Simulation summary

## bare rutile TiO2(110), ordered monolayer of the thiol C18H38S (R-SH → RS* + H*, R = octadecyl, H* on a surface anion), 5.23 molecules per nm², 2 per cell
BEEF-vdW on rev-vdW-DF2 geometries results
remark: not checked against measurements; sensitive to the slab's thickness; not every molecule is bonded to the surface; protons moved, so the layer isn't quite the equation's product
monolayer formation energy per molecule from the uncoated substrate and the vapor (negative values favorable): -1.47 eV

## bare wurtzite ZnO(10-10), ordered monolayer of the phosphonic acid C8H19O3P (R-PO(OH)2 → RPO3H* + H*, R = octyl, H* on a surface anion), 2.98 molecules per nm², 1 per cell
BEEF-vdW on rev-vdW-DF2 geometries results
remark: not checked against measurements
monolayer formation energy per molecule from the uncoated substrate and the vapor (negative values favorable): -3.44 eV

## clean cobalt (0001) surface, ordered monolayer of the alkyne C10H18 (R-C≡CH → RCC* + ½ H2, R = octyl), 5.44 molecules per nm², 2 per cell
optB88-vdW on rev-vdW-DF2 geometries results
remark: not checked against measurements
monolayer formation energy per molecule from the uncoated substrate and the vapor (negative values favorable): -2.63 eV

## bare Cu(111), ordered monolayer of the phosphonic acid C4H11O3P (R-PO(OH)2 → RPO3H* + ½ H2, R = butyl), 3.64 molecules per nm², 1 per cell
r2SCAN+rVV10 on rev-vdW-DF2 geometries results
remark: not checked against measurements
monolayer formation energy per molecule from the uncoated substrate and the vapor (negative values favorable): -1.87 eV
work function of the unfunctionalized surface: 4.95 eV

## bare α-Al2O3(0001) slab, ordered monolayer of the carboxylic acid C3H6O2 (R-COOH → RCOO* + H*, R = ethyl, H* on a surface anion), 2.56 molecules per nm², 1 per cell
rev-vdW-DF2 results
remark: not checked against measurements
monolayer formation energy per molecule from the uncoated substrate and the vapor (negative values favorable): -2.34 eV
area-normalized reaction energy with respect to the uncoated substrate and the vapor (negative values favorable): -6.0 eV/nm²

## bare Pt(111), ordered monolayer of the thiol C6H6S (R-SH → RS* + ½ H2, R = phenyl), 3.75 molecules per nm², 1 per cell
BEEF-vdW on rev-vdW-DF2 geometries results
remark: not checked against measurements
monolayer formation energy per molecule from the uncoated substrate and the vapor (negative values favorable): -1.22 eV
work function of the unfunctionalized surface: 5.93 eV

## clean molybdenum (110) surface, ordered monolayer of the amine C4H11N (R-NH2 → RNH2*, R = butyl), 4.77 molecules per nm², 1 per cell
optB88-vdW on rev-vdW-DF2 geometries results
remark: not checked against measurements
monolayer formation energy per molecule from the uncoated substrate and the vapor (negative values favorable): -1.42 eV

## clean gold (111) surface, ordered monolayer of the alkyne C20H38 (R-C≡CH → RCC* + ½ H2, R = octadecyl), 4.58 molecules per nm², 1 per cell
BEEF-vdW on rev-vdW-DF2 geometries results
remark: not checked against measurements; without the herringbone reconstruction
monolayer formation energy per molecule from the uncoated substrate and the vapor (negative values favorable): -0.45 eV
work function of the unfunctionalized surface: 5.33 eV

## clean tungsten (110) surface, ordered monolayer of the phosphonic acid C6H7O3P (R-PO(OH)2 → RPO3H* + ½ H2, R = phenyl), 3.54 molecules per nm², 1 per cell
r2SCAN+rVV10 on rev-vdW-DF2 geometries results
remark: not checked against measurements
monolayer formation energy per molecule from the uncoated substrate and the vapor (negative values favorable): -3.22 eV
work function of the unfunctionalized surface: 5.02 eV

## clean monoclinic ZrO2(-111), ordered monolayer of the thiol C4H10S (R-SH → RS* + H*, R = butyl, H* on a surface anion), 2.25 molecules per nm², 1 per cell
r2SCAN+rVV10 on rev-vdW-DF2 geometries results
remark: not checked against measurements
monolayer formation energy per molecule from the uncoated substrate and the vapor (negative values favorable): -1.96 eV

## α-quartz SiO2(0001) with a surface concentration of geminal silanols of 9.7 × 10¹⁴ cm⁻², ordered monolayer of the aminosilane C6H17NSi (O-H* + R-SiMe2(NMe2) → O-SiMe2R* + HNMe2, R = ethyl), 1.95 molecules per nm², 2 per cell
r2SCAN+rVV10 on rev-vdW-DF2 geometries results
remark: not checked against measurements
monolayer formation energy per molecule from the uncoated substrate and the vapor (negative values favorable): -0.84 eV

## clean monoclinic WO3(001), ordered monolayer of the alcohol C10H5F17O (R-OH → RO* + H*, R = 1H,1H,2H,2H-perfluorodecyl, H* on a surface anion), 1.84 molecules per nm², 1 per cell
r2SCAN+rVV10 on rev-vdW-DF2 geometries results
remark: not checked against measurements; protons moved, so the layer isn't quite the equation's product
monolayer formation energy per molecule from the uncoated substrate and the vapor (negative values favorable): -2.11 eV

## bare Ta(110), ordered monolayer of the phosphonic acid C12H27O3P (R-PO(OH)2 → RPO3H* + ½ H2, R = dodecyl), 4.35 molecules per nm², 1 per cell
r2SCAN+rVV10 on rev-vdW-DF2 geometries results
remark: not checked against measurements
monolayer formation energy per molecule from the uncoated substrate and the vapor (negative values favorable): -4.19 eV
work function of the unfunctionalized surface: 5.00 eV

## bare TiN(100), ordered monolayer of the phosphonic acid C11H25O3P (R-PO(OH)2 → RPO3H* + ½ H2, R = undecyl), 3.2 molecules per nm², 2 per cell
BEEF-vdW on rev-vdW-DF2 geometries results
remark: not checked against measurements
monolayer formation energy per molecule from the uncoated substrate and the vapor (negative values favorable): -3.31 eV
work function of the unfunctionalized surface: 3.14 eV

## bare rutile SnO2(110), ordered monolayer of the thiol C8H18S (R-SH → RS* + H*, R = octyl, H* on a surface anion), 3.11 molecules per nm², 2 per cell
r2SCAN+rVV10 on rev-vdW-DF2 geometries results
remark: not checked against measurements; sensitive to the slab's thickness
monolayer formation energy per molecule from the uncoated substrate and the vapor (negative values favorable): -2.64 eV

## clean silver (111) surface, ordered monolayer of the carboxylic acid C9H18O2 (R-COOH → RCOO* + ½ H2, R = octyl), 3.97 molecules per nm², 2 per cell
rev-vdW-DF2 results
remark: not checked against measurements
monolayer formation energy per molecule from the uncoated substrate and the vapor (negative values favorable): -0.83 eV
area-normalized reaction energy with respect to the uncoated substrate and the vapor (negative values favorable): -3.3 eV/nm²
work function of the unfunctionalized surface: 4.80 eV

## bare Cu2O(111), ordered monolayer of the thiol C4H10S (R-SH → RS* + H*, R = butyl, H* on a surface anion), 4.84 molecules per nm², 3 per cell
rev-vdW-DF2 results
remark: not checked against measurements; a non-stoichiometric surface may be more stable; the molecules pull a cation off the surface, and may etch it
monolayer formation energy per molecule from the uncoated substrate and the vapor (negative values favorable): -1.93 eV
area-normalized reaction energy with respect to the uncoated substrate and the vapor (negative values favorable): -9.4 eV/nm²

## clean monoclinic HfO2(001), ordered monolayer of the phosphonic acid C12H27O3P (R-PO(OH)2 → RPO3H* + H*, R = dodecyl, H* on a surface anion), 2.53 molecules per nm², 2 per cell
rev-vdW-DF2 results
remark: not checked against measurements; protons moved, so the layer isn't quite the equation's product; includes a rearrangement of the surface
monolayer formation energy per molecule from the uncoated substrate and the vapor (negative values favorable): -4.59 eV
area-normalized reaction energy with respect to the uncoated substrate and the vapor (negative values favorable): -11.6 eV/nm²

## clean ruthenium (0001) surface, ordered monolayer of the amine C6H7N (R-NH2 → RNH2*, R = phenyl), 3.97 molecules per nm², 2 per cell
rev-vdW-DF2 results
remark: not checked against measurements
monolayer formation energy per molecule from the uncoated substrate and the vapor (negative values favorable): -1.23 eV
area-normalized reaction energy with respect to the uncoated substrate and the vapor (negative values favorable): -4.9 eV/nm²
work function of the unfunctionalized surface: 5.34 eV

## H–Ge(100)-2×1 (two H per dimer, one on each Ge), ordered monolayer of the alkene C12H7F17 (Ge-H* + R-CH=CH2 → Ge-CH2CH2R*, R = 1H,1H,2H,2H-perfluorodecyl), 3.13 molecules per nm², 2 per cell
BEEF-vdW on rev-vdW-DF2 geometries results
remark: not checked against measurements
monolayer formation energy per molecule from the uncoated substrate and the vapor (negative values favorable): -1.92 eV

## Si(111) with every atop Si site capped by one H atom, ordered monolayer of the alkene C10H20 (Si-H* + R-CH=CH2 → Si-CH2CH2R*, R = octyl), 3.13 molecules per nm², 2 per cell
rev-vdW-DF2 results
remark: not checked against measurements
monolayer formation energy per molecule from the uncoated substrate and the vapor (negative values favorable): -1.92 eV
area-normalized reaction energy with respect to the uncoated substrate and the vapor (negative values favorable): -6.0 eV/nm²

## β-Si3N4(0001) with 6.0 OH and 6.0 NH per nm², ordered monolayer of the silanetriol C12H28O3Si (O-H* + R-Si(OH)3 → O-Si(OH)2R* + H2O, R = dodecyl), 4 molecules per nm², 2 per cell
BEEF-vdW on rev-vdW-DF2 geometries results
remark: not checked against measurements; the silanes aren't cross-linked
monolayer formation energy per molecule from the uncoated substrate and the vapor (negative values favorable): -0.87 eV